| Crystal | Symmetry | System | Method | Remark | Result |
|---|---|---|---|---|---|
| higher manganese silicide Mn4Si7 | - | +1.6% uniaxial strain along [001], other dimensions held | HSE06 | doubtful | harmonic average of the effective mass of holes over crystal directions 1.833 m_e |
| La4SnPbO10 | P2/m | - | LDA | - | harmonic average of the effective mass of holes over crystal directions 1.695 m_e |
| Hg3PbS2Se2 | Cmm2 | - | MS2 | - | harmonic average of the effective mass of holes over crystal directions 1.140 m_e; optical transition energy (median) 3.434 eV |
| HgN3 | P21/c | at 1.5 GPa | rev-vdW-DF2 | - | harmonic average of the effective mass of holes over crystal directions 0.652 m_e |
| Sr3Al2O6 | I4/mmm | +2.4% biaxial strain in the (100) plane | PBEsol | - | harmonic average of the effective mass of holes over crystal directions 1.075 m_e; elastic strain energy 7.580 meV atom⁻¹; average in-plane normal stress (+ tensile, − compressive) 3.836 GPa |
| GaVO4 | I41/a | - | SCAN+rVV10 | - | harmonic average of the effective mass of holes over crystal directions 2.538 m_e |
| SrMg3Ge8O20 | Pm | - | PBEsol | doubtful | harmonic average of the effective mass of holes over crystal directions 3.148 m_e |
| KTaN2 | Fd-3m | - | r2SCAN | doubtful | harmonic average of the effective mass of holes over crystal directions 0.535 m_e |